DFT results

formula; symmetry; case; theory; remark; result
Ni5Ga3Sn2; Cmcm; DFT-r2SCAN optimised structure, a0 < c0 < b0; r²SCAN+SOC + Boltzmann transport with a constant relaxation time; "the same calculation in r2SCAN missed its lab check on Hall coefficients for a constant mean free path; so anisotropic that a polycrystal's value can lie far from the mean"; "ordinary low-field Hall coefficient RH for B ∥ a at 295 K (negative for electrons) 2.47 ×10⁻¹⁰ m³/C; low-field Hall coefficient R0 for H ∥ b at T = 295 K 0.688 ×10⁻¹⁰ m³/C; ordinary part of the weak-field Hall coefficient at 295 K for H//c (RH < 0 if electron-like) 1.25 ×10⁻¹⁰ m³/C; 295 K ordinary Hall coeff. (low field, avg. over directions, − for electrons, + for holes) 1.47 ×10⁻¹⁰ m³/C"
SrAg2; Imma; r2SCAN-optimized geometry with lattice parameters a < b < c; r²SCAN + Boltzmann transport with a constant mean free path; this method missed its lab check; "ordinary low-field Hall coefficient RH for B ∥ a at 295 K (negative for electrons) -4.89 ×10⁻¹⁰ m³/C; low-field Hall coefficient R0 for H ∥ b at T = 295 K -3.25 ×10⁻¹⁰ m³/C; ordinary part of the weak-field Hall coefficient at 295 K for H//c (RH < 0 if electron-like) -2.40 ×10⁻¹⁰ m³/C; 295 K ordinary Hall coeff. (low field, avg. over directions, − for electrons, + for holes) -3.51 ×10⁻¹⁰ m³/C"
Ag2BiO3; Pnna; r2SCAN structure, axes a < b < c; HSE06 + Boltzmann transport with a constant relaxation time; "the same calculation in r2SCAN missed its lab check on Hall coefficients for a constant mean free path; its Fermi surface is small, so slight doping could change this greatly; so anisotropic that a polycrystal's value can lie far from the mean"; "ordinary low-field Hall coefficient RH for B ∥ a at 295 K (negative for electrons) -604 ×10⁻¹⁰ m³/C; low-field Hall coefficient R0 for H ∥ b at T = 295 K -359 ×10⁻¹⁰ m³/C; ordinary part of the weak-field Hall coefficient at 295 K for H//c (RH < 0 if electron-like) 278 ×10⁻¹⁰ m³/C; 295 K ordinary Hall coeff. (low field, avg. over directions, − for electrons, + for holes) -228 ×10⁻¹⁰ m³/C"
C14 TaCr2; -; after r2SCAN structural relaxation; r²SCAN + Boltzmann transport with a constant mean free path; "this method missed its lab check; the mean Hall coefficient's sign depends on the scattering that is assumed; the bands' parts of the mean Hall coefficient nearly cancel, so unequal scattering could change even its sign"; "ordinary low-field Hall coefficient RH for B ∥ a at 295 K (negative for electrons) -0.310 ×10⁻¹⁰ m³/C; ordinary part of the weak-field Hall coefficient at 295 K for H//c (RH < 0 if electron-like) 0.430 ×10⁻¹⁰ m³/C; 295 K ordinary Hall coeff. (low field, avg. over directions, − for electrons, + for holes) -0.063 ×10⁻¹⁰ m³/C"
Rh3InPbS2; R-3m; r2SCAN structure; PBEsol + Boltzmann transport with a constant mean free path; "the same calculation in r2SCAN missed its lab check; a component's sign depends on the scattering that is assumed; so anisotropic that a polycrystal's value can lie far from the mean"; "ordinary low-field Hall coefficient RH for B ∥ a at 295 K (negative for electrons) 21.1 ×10⁻¹⁰ m³/C; ordinary part of the weak-field Hall coefficient at 295 K for H//c (RH < 0 if electron-like) -15.8 ×10⁻¹⁰ m³/C; 295 K ordinary Hall coeff. (low field, avg. over directions, − for electrons, + for holes) 8.83 ×10⁻¹⁰ m³/C"
Al3Ni; Pnma; r2SCAN structure, axes c < a < b; HSE06 + Boltzmann transport with a constant relaxation time; "the same calculation in r2SCAN missed its lab check on Hall coefficients for a constant mean free path; a component's sign depends on the scattering that is assumed"; "ordinary low-field Hall coefficient RH for B ∥ a at 295 K (negative for electrons) 3.97 ×10⁻¹⁰ m³/C; low-field Hall coefficient R0 for H ∥ b at T = 295 K -2.72 ×10⁻¹⁰ m³/C; ordinary part of the weak-field Hall coefficient at 295 K for H//c (RH < 0 if electron-like) 0.514 ×10⁻¹⁰ m³/C; 295 K ordinary Hall coeff. (low field, avg. over directions, − for electrons, + for holes) 0.585 ×10⁻¹⁰ m³/C"
LaTiGe3; P6_3/mmc; after r2SCAN structural relaxation; r²SCAN + Boltzmann transport with a constant relaxation time; "this method missed its lab check on Hall coefficients for a constant mean free path; a component's sign depends on the scattering that is assumed"; "ordinary low-field Hall coefficient RH for B ∥ a at 295 K (negative for electrons) 0.513 ×10⁻¹⁰ m³/C; ordinary part of the weak-field Hall coefficient at 295 K for H//c (RH < 0 if electron-like) -3.31 ×10⁻¹⁰ m³/C; 295 K ordinary Hall coeff. (low field, avg. over directions, − for electrons, + for holes) -0.761 ×10⁻¹⁰ m³/C"
TiOsP; P-62m; r2SCAN structure; r²SCAN+SOC + Boltzmann transport with a constant mean free path; "the same calculation in r2SCAN missed its lab check; a component's sign depends on the scattering that is assumed; so anisotropic that a polycrystal's value can lie far from the mean"; "ordinary low-field Hall coefficient RH for B ∥ a at 295 K (negative for electrons) -0.409 ×10⁻¹⁰ m³/C; ordinary part of the weak-field Hall coefficient at 295 K for H//c (RH < 0 if electron-like) 8.35 ×10⁻¹⁰ m³/C; 295 K ordinary Hall coeff. (low field, avg. over directions, − for electrons, + for holes) 2.51 ×10⁻¹⁰ m³/C"
SrNi4Sn2; I4/mcm; after r2SCAN structural relaxation; PBEsol + Boltzmann transport with a constant mean free path; the same calculation in r2SCAN missed its lab check; "ordinary low-field Hall coefficient RH for B ∥ a at 295 K (negative for electrons) -0.296 ×10⁻¹⁰ m³/C; ordinary part of the weak-field Hall coefficient at 295 K for H//c (RH < 0 if electron-like) -2.10 ×10⁻¹⁰ m³/C; 295 K ordinary Hall coeff. (low field, avg. over directions, − for electrons, + for holes) -0.897 ×10⁻¹⁰ m³/C"
pyrite-type rhodium diselenide; Pa-3; after r2SCAN structural relaxation; LAK + Boltzmann transport with a constant mean free path; the same calculation in r2SCAN missed its lab check; ordinary Hall coefficient R0 in the weak-field limit at 295 K (negative for electron-like carriers) -2.38 ×10⁻¹⁰ m³/C
NaBa2O; Cmme; DFT-r2SCAN optimised structure, a0 < c0 < b0; LAK + Boltzmann transport with a constant mean free path; "the same calculation in r2SCAN missed its lab check; without dispersion, so weakly bound layers or chains may lie too far apart"; "ordinary low-field Hall coefficient RH for B ∥ a at 295 K (negative for electrons) 5.56 ×10⁻¹⁰ m³/C; low-field Hall coefficient R0 for H ∥ b at T = 295 K -4.15 ×10⁻¹⁰ m³/C; ordinary part of the weak-field Hall coefficient at 295 K for H//c (RH < 0 if electron-like) -4.89 ×10⁻¹⁰ m³/C; 295 K ordinary Hall coeff. (low field, avg. over directions, − for electrons, + for holes) -1.16 ×10⁻¹⁰ m³/C"
BaCu8P4; I4/m; after r2SCAN structural relaxation; r²SCAN + Boltzmann transport with a constant relaxation time; "this method missed its lab check on Hall coefficients for a constant mean free path; so anisotropic that a polycrystal's value can lie far from the mean"; "ordinary low-field Hall coefficient RH for B ∥ a at 295 K (negative for electrons) 3.06 ×10⁻¹⁰ m³/C; ordinary part of the weak-field Hall coefficient at 295 K for H//c (RH < 0 if electron-like) 9.44 ×10⁻¹⁰ m³/C; 295 K ordinary Hall coeff. (low field, avg. over directions, − for electrons, + for holes) 5.18 ×10⁻¹⁰ m³/C"